Simulation summary

Compound, Symmetry, Case, Functional, Result
La3O3S, R-3, -, r²SCAN, m_h* (ab plane) 4.5 m_0; hole effective mass along c 3.4 m_0
Ba2Au4Ge5, Fmmm, -, r²SCAN, worst-axis resistivity scaling figure of merit ρ_0 × λ 30.0 ×10⁻¹⁶ Ω m²
RbCO2N4, C2/c, -, HSE, theoretical bandgap 2.48 eV
Sc5MgIn4, Pmmm, -, r²SCAN, atomic volume 22.5 Å³/atom
AgAuSn2, R3m, -, r²SCAN, "ε″ (interband, 3 eV) 8.6; ε″ (interband, 5 eV) 4.2"
Sr2BiSbO6, C2/m, -, r2SCAN shifted to the HSE06 gap+SOC, direct absorption edge (α = 1 μm⁻¹) 3.74 eV; theoretical offset of the absorption onset above the band gap 0.85 eV; direct absorption edge (α = 10 μm⁻¹) 3.77 eV; optical absorption coefficient for vertical transitions at a wavelength of 589 nm 0.00 per μm; ideal PCE at 0.5 μm absorber thickness (direct transitions only) 0.3 %
Cs3Na2TiP3, Cmce, -, r2SCAN+rVV10, heat of formation -0.73 eV/atom
CaBi(BF4)F6, P21/c, -, r²SCAN, shear modulus μ 14.5 GPa; elastic modulus 37.9 GPa; transverse contraction ratio 0.31; D_calc 4.13 g cm⁻³; hydrostatic bulk modulus 29.7 GPa; universal anisotropy 2.3
Cs4RbPu3O12, I4/mmm, -, r2SCAN+U, electron occupation of the 5f subshell per plutonium atom 4.8; DOS-weighted average of E − E_VBM over occupied Pu 5f states -1.87 eV; electron occupation of the 2p subshell per oxygen atom 4.6; DOS-weighted average of E − E_VBM over occupied O 2p states -2.33 eV
Ca2ZrVO6, P21/c, -, r2SCAN+U, electron effective mass along b 0.72 m_0; electron effective mass along [100] 1.1 m_0
pseudo-scheelite CsReO4, -, -, r²SCAN, effective mass of electrons 7.20 m_0
SrAu4Te, F-43m, -, r²SCAN, bulk modulus B 93 GPa
CaNpBr6, C2/m, -, r2SCAN+rVV10, effective electron mass m*_e (∥ [101]) 3.8 m_0; effective electron mass m*_e (∥ [10−1]) 17 m_0
ScRuPdAl, F-43m, -, r²SCAN, "ε″ (interband, 0.5 eV) 82; ε″ (interband, 0.75 eV) 69; ε″ (interband, 1 eV) 49; ε″ (interband, 1.25 eV) 31; ε″ (interband, 1.5 eV) 20; ε″ (interband, 2 eV) 13"
NaLi2NpBr6, R3, 237Np nuclear gamma resonance (NGR) spectrum, r²SCAN, Np isomer shift relative to NpAl2 29 mm/s
CsScGeS4, P21/m, -, r2SCAN+rVV10, electron effective mass along b 0.54 m_0; effective electron mass at 3° to the a direction 1.4 m_0; effective mass of electrons at an angle of 3° to the normal of the ab plane 20 m_0